formula & space group & case & functional & remark & result \\
\hline
tetragonal ordered TiCo₂Ga₀.₅Al₀.₅ & #123 & P4/mmm atomic arrangement with 100% mixed pairs & DFT-r2SCAN & - & near-Fermi-level density of states (DOS, window half-width ≈ 0.4 eV) 0.377 states/eV per atom; spin polarisation of the electronic states near the Fermi level 72.62 %; largest single-site spin moment (m_max) 0.804 Bohr magnetons \\
Cd2Pb & Fm-3m & - & DFT (LDA) & - & softest optical mode frequency at q = 0 (negative if unstable) 78.99 cm^-1 \\
monoclinic Sn₂Si₄GeC & #6 & P = 3 GPa & DFT-PBEsol & - & atomic volume 20.0 Å³/atom \\
monoclinic PbGe₃SSe₃ & #8 & -1.5% strain applied along the [010] axis & DFT-PBEsol & doubtful: the gap is so narrow that the bands may be crossed or inverted & calculated lowest direct bandgap 0.263 eV \\